{"formula": "CaMg2Ge2", "sg": "I4/mmm", "xc": "DFT-r2SCAN", "11 component of the elastic stiffness tensor in Voigt notation [GPa]": 109, "12 component of the elastic stiffness tensor in Voigt notation [GPa]": 15.3, "13 component of the elastic stiffness tensor in Voigt notation [GPa]": 29.4, "33 component of the elastic stiffness tensor in Voigt notation [GPa]": 118, "44 component of the elastic stiffness tensor in Voigt notation [GPa]": 22.7, "66 component of the elastic stiffness tensor in Voigt notation [GPa]": 23.5}
{"formula": "Mg4Ni2Sn5", "sg": "P2/m", "xc": "DFT-r2SCAN", "ħω_p (intraband, unscreened) [eV]": 5.82, "lowest bare plasma energy over all polarisations [eV]": 4.26, "lowest plasmon frequency [eV]": 13.44, "localized surface plasmon resonance quality factor −ε_1/ε_2 at 633 nm": 0.65, "α_s (opaque sample) [%]": 24, "light transmittance τ_v of a 10 nm layer [%]": 16}
{"formula": "Ti6CrBi2", "sg": "P-62m", "xc": "DFT-r2SCAN", "N(E_F) with SOC [per eV per atom]": 0.72}
{"formula": "BaLaBi2Se6", "sg": "P21/c", "xc": "r2SCAN+rVV10", "5p-projected electron count per Ba site in the occupied bands": 6.0, "barium 5p band centre (filled states only, valence band top at zero) [eV]": -13.32, "5d-projected electron count per La site in the occupied bands": 1.8, "4f-projected electron count per La site in the occupied bands": 0.2, "lanthanum 4f band centre (filled states only, valence band top at zero) [eV]": -1.88, "6s-projected electron count per Bi site in the occupied bands": 1.9}
{"formula": "Rh5GeB2", "sg": "Immm", "xc": "DFT-r2SCAN", "11 component of the elastic stiffness tensor in Voigt notation [GPa]": 262, "12 component of the elastic stiffness tensor in Voigt notation [GPa]": 158, "13 component of the elastic stiffness tensor in Voigt notation [GPa]": 234, "22 component of the elastic stiffness tensor in Voigt notation [GPa]": 472, "23 component of the elastic stiffness tensor in Voigt notation [GPa]": 154, "33 component of the elastic stiffness tensor in Voigt notation [GPa]": 298}
{"formula": "TlSnVF6", "sg": "P1", "xc": "r2SCAN+U", "average QTAIM atomic volume of Tl [Å3]": 28.6, "average QTAIM atomic volume of Sn [Å3]": 22.9, "average QTAIM atomic volume of V [Å3]": 8.0, "average QTAIM atomic volume of F [Å3]": 14.8}
{"formula": "V2Cr6Mn", "sg": "C2/m", "xc": "DFT-r2SCAN", "remark": "metallic, and in good metals electrons carry most of the heat", "bulk modulus divided by modulus of rigidity": 1.15, "longitudinal wave velocity [km/s]": 6.04, "shear wave velocity [km/s]": 3.83, "Debye velocity [km/s]": 4.21, "Debye characteristic temperature [K]": 533, "κ_L,min [W/m·K]": 1.4}
{"formula": "LiAm(CO3)2", "sg": "C2/c", "xc": "r2SCAN shifted to the HSE06 gap", "real part of the refractive index for E ∥ c at 589 nm": 1.65, "refractive index n along [010] at λ = 589 nm": 1.80, "n(589 nm) for E ⊥ bc": 1.83}
{"formula": "CdPtUO6", "sg": "P-31c", "xc": "DFT-r2SCAN", "computed energy gap [eV]": 1.33}
{"formula": "La4Al3Sn", "sg": "Pmm2", "xc": "DFT-r2SCAN", "average QTAIM atomic volume of La [Å3]": 28.0, "average QTAIM atomic volume of Al [Å3]": 31.0, "average QTAIM atomic volume of Sn [Å3]": 39.9}
{"formula": "scacchite (MnCl2)", "sg": "R-3m", "xc": "r2SCAN+U+rVV10", "electron mass m* in the basal (ab) plane [m_0]": 1.2}
{"formula": "KGdSeS", "sg": "R3m", "xc": "DFT-HSE06", "computed direct band gap [eV]": 2.91}
{"formula": "Ta5VFe4", "sg": "P4/mmm", "xc": "DFT-r2SCAN", "saturation magnetisation μ_0M_s [T]": 0.20, "spin polarisation P(E_F) [%]": 32}
{"formula": "HfMn2", "sg": "P63/mmc", "xc": "DFT-r2SCAN", "bulk resistivity times mean free path along the axis where the product is largest [×10⁻¹⁶ Ω m²]": 36.9}
{"formula": "AgBSe2", "sg": "I-42d", "xc": "DFT-r2SCAN", "density-of-states mass of conduction electrons [m_0]": 0.38, "N_C (300 K) [cm⁻³]": 5.9e+18, "gap to the next-higher conduction band [eV]": 0.00, "hole eff. mass [m_0]": 0.74, "DOS effective mass m*_DOS (holes) [m_0]": 1.9, "effective valence band density of states (300 K) [cm⁻³]": 6.7e+19}
{"formula": "BaLa4Cr4TiO15", "sg": "Cmmm", "xc": "r2SCAN+U", "44 component of the elastic stiffness tensor in Voigt notation [GPa]": 104, "55 component of the elastic stiffness tensor in Voigt notation [GPa]": 108, "66 component of the elastic stiffness tensor in Voigt notation [GPa]": 124}